(101)-oriented α-cristobalite SiO<sub>2</sub> with a single-silanol surface concentration of 4.9 × 10¹⁴ cm⁻², O atom (in a molecule with no bond to the surface; bonded to H and C; accepting 2 H bonds from O, donating an H bond to O) of intact adsorbed iPrOH, coverage = 0.61/nm2 by r2SCAN ΔSCF on r2SCAN+rVV10 geometries (remark: not checked against measurements) => core-level O 1s binding-energy shift (relative to O bonded to H and C in gaseous iPrOH) 0.13 eV, initial-state part of the O 1s shift (relative to O bonded to H and C in gaseous iPrOH) 1.36 eV, final-state (screening) part of the O 1s shift (relative to O bonded to H and C in gaseous iPrOH) -1.23 eV
low-density amorphous structure of InGaZnO<sub>4</sub> at 5.24 grams per cubic centimetre, O atom (neighbours Ga at 1.87 Å (which has 4 O), In at 2.02 Å (4 O), Zn at 2.17 Å (4 O); 1.84 Å from the defect) at an O vacancy (charge +2; the missing O was bonded to 1 In, 2 Ga and 1 Zn; nearest metals Ga at 1.9 Å, Ga at 2.0 Å, Zn at 2.1 Å, In at 2.5 Å and Zn at 3.7 Å) by r2SCAN ΔSCF (remark: not checked against measurements; a learned potential made the glass; includes a lasting rearrangement of the glass; without the cell's charged background, about 0.2 eV higher per unit of positive charge) => ΔBE(O 1s) relative to the O mean in the defect-free film -0.10 eV